Co6W7(10-11) (R-3m), thickness t = 8.1 Å; r2SCAN meta-GGA; density of states within about 0.2 eV of the Fermi level: 1.013 states/eV per atom
MnCsTe2 (P-1), Mg on the Mn site, 1 out of 8; PBEsol+DMFT; largest lasting moment of a d shell in the paramagnet: 4.314 μB; largest instantaneous moment of a d shell: 4.399 μB
InGa3Se4 (P63mc), Bi substituting for Se (site 4 of 4), 1 in 24; r²SCAN+D3(BJ); lattice constant a: 3.847 Å; lattice constant c: 32.31 Å; mean distance from the doped site to its 3 nearest neighbours: 2.664 Å; change in volume per atom: 0.581 %
NbTaC2(11-20) (R3m), thickness t = 6.2 Å; PET-OMAD-S (machine-learned potential); surface energy: 3.20 J/m²
Al2Au2Sr, thin film exposing the (100) face, ~9 Å thick, indexed on the ordered crystal's axes, outermost Al replaced by In; DFT (PBEsol); mean distance to the nearest neighbour: 2.729 Å; height between the outermost atoms: 7.283 Å; distance from a replaced site to the nearest atom of the rest of the film: 2.728 Å
Ba3SSe2 (P-3m1), N on the S site, 1 out of 4; r2SCAN meta-GGA; lattice constant a: 4.621 Å; lattice constant c: 11.25 Å; mean distance from the doped site to its 6 nearest neighbours: 3.105 Å; change in volume per atom: -2.147 %
HgSr2AsSb(110) (Cmc2_1), thickness t = 8.8 Å; HSE06 hybrid DFT; calculated band gap: 1.05 eV
CuRh3Y2 (R-3m), neutral vacant Cu site, supercell size: 24 atoms; vdW-DF2; density of states within about 0.4 eV of the Fermi level: 0.816 states/eV per atom